First-principles data

MgHgZn2Te4 in P3m1 / HSE06 / electron effective mass 0.10 electron masses
CdZn3S2Se2 in Cm / PBEsol / hole mass (harmonic mean over directions) 0.272 m_e / shear modulus (Hill average) 26.44 GPa / Young's modulus (Hill average) 70.07 GPa / Poisson's ratio (Hill average) 0.325 / longitudinal speed of sound in a polycrystal 4.522 km/s
AuCu5Ga2 in I4/mmm, Fe_Cu defect (next to 8 Cu and 4 Ga), 1 in 20 / PBEsol / density of states within about 0.4 eV of the Fermi level 0.361 states/eV per atom / spin polarisation near the Fermi level -15.11 % / net spin moment of the cell 2.431 μB / largest spin moment on one atom 2.393 μB
Mo6PtGa in Pm-3, Mo_Ga^0 defect, 32-atom cell / r2SCAN / mean outward shift of the defect site's first shell of neighbours 0.020 Å / largest shift of a host atom 0.020 Å
CaInF6, (001) slab, about 13 Å thick, with Br for the outermost F / HSE06 / work function 8.4 eV
ZnAg2SiS4 in Fmm2 / HSE06 / lattice constant c 12.02 Å / density 4.321 g/cm³ / mean distance to the nearest neighbour 2.273 Å / mean distance from Zn to its 4 nearest neighbours 2.380 Å; vs observed: ZnAg2SiS4 (monoclinic, Pc): density 4.366 g/cm³ (calculated from X-ray cell)
Y3Te2Se in I4/mmm, (110) surface, 5.9 Å film / HISS (remark: doubtful: it includes the strain energy of another functional's geometry) / surface energy 0.3 J/m²
CaBiS2Br in C2/m / HSE06 / formation energy -1.3 eV per atom
MgCd4S3Se2 in Cm, Mn substituting for Cd (next to 4 Se), 1 in 12 / PBEsol / calculated widest gap near the Fermi level 0.319 eV / calculated gap between filled and empty levels 0.319 eV
TiMoC, (11-20) slab, about 8 Å thick, with Al for the outermost Ti / PBEsol / work function 4.1 eV
PtTeCl2, sheet / HISS / ionization energy 8.0 eV
HfPdCu in P4/nmm, Co_Pd defect, 1 in 8 / r2SCAN+rVV10 / density of states within about 0.4 eV of the Fermi level 0.347 states/eV per atom
Y8InSe4 in I4/m / PET-OMat-S (machine-learned potential) / elastic constant C44 33.57 GPa / Poisson's ratio (Hill average) 0.302 / longitudinal speed of sound in a polycrystal 4.144 km/s / transverse speed of sound in a polycrystal 2.205 km/s / elastic Debye temperature 242.9 K
Hf4Zr3C2N5 in P1, Va_Zr^0 defect (site 1 of 3), 42-atom cell / r2SCAN / density of states within about 0.4 eV of the Fermi level 0.235 states/eV per atom
WPt5Zn4 in P4/mmm / PET-OMat-S (machine-learned potential) / formation energy -0.5 eV per atom
Y2Sc3In3N8 in P-4m2, O_N defect (next to 2 In, 2 Sc and 2 Y), 1 in 16 / HSE06 / calculated widest gap near the Fermi level 0.942 eV / calculated gap between filled and empty levels 0.000 eV
BaBi2F12 in P-1 / SevenNet-l3i5+D3(BJ) (machine-learned potential) / lowest optical phonon at the zone centre (negative if imaginary) 43.20 cm⁻¹
Ag2Cu3 in I4/mmm, (001) surface plane, 8.7 Å film / r2SCAN+SOC (remark: doubtful) / work function 4.3 eV
ScZrPtPd in F-43m, (110) surface plane, 7.0 Å film / r2SCAN+SOC / density of states within about 0.2 eV of the Fermi level 0.608 states/eV per atom
ScCuGe in P-62m, (10-10) surface plane, 16.7 Å film / HISS / density of states within about 0.2 eV of the Fermi level 0.113 states/eV per atom
L21 TaCo2Al, Cu_Al defect, 1 in 8 / GAM / density of states within about 0.4 eV of the Fermi level 0.441 states/eV per atom / spin polarisation near the Fermi level 37.73 % / net spin moment of the cell 14 μB / largest spin moment on one atom 1.040 μB
K3BAs2 in C2/c, Te_As defect, 1 in 8 / HSE06 / lattice constant a 9.725 Å / lattice constant b 9.280 Å / lattice constant c 9.218 Å / mean distance from the doped site to its nearest neighbour 2.203 Å / change in volume per atom 2.077 %
CoPt2 in Cmcm / SevenNet-l3i5 (machine-learned potential) / formation energy -0.1 eV per atom
SrCaCu2As2 in P-3m1, Te_As defect, 1 in 8 / mBEEF (remark: doubtful: it includes the strain energy of another functional's geometry) / substitution energy 0.6 eV
H2HgNCl in Pmma, Va_N^0 defect, 40-atom cell / rVV10 / net spin moment of the cell 1 μB / largest spin moment on one atom 0.116 μB
Y3Zr3TaN8 in R-3m, Ta_i^0 defect, 60-atom cell, from the pure elements / OFR2 (remark: doubtful: it includes the strain energy of another functional's geometry) / formation energy -0.2 eV
V2MoAu in P4/mmm / vdW-DF3-opt1 / density of states within about 0.2 eV of the Fermi level 1.137 states/eV per atom / mean Fermi velocity 2.654 10⁵ m/s
MgSeO4 in I-4, (100) surface plane, 13.5 Å film / HSE06 / ionization energy 9.8 eV
LaNiGa3 in I-4m2 / r2SCAN / volume 19 Å³ per atom
B3P2Sb in Imm2, Ga_B defect (next to 3 P and 1 Sb), 1 in 27 / r2SCAN+rVV10 / calculated widest gap near the Fermi level 0.679 eV / calculated gap between filled and empty levels 0.679 eV
SnSi3CGe3 in Amm2, Bi substituting for Si (4-fold site), 1 in 12 / LDA (remark: doubtful: it includes the strain energy of another functional's geometry) / substitution energy -0.1 eV
Ba2Au in I4/mcm, (100) surface plane, 7.8 Å film / HSEsol / work function 2.4 eV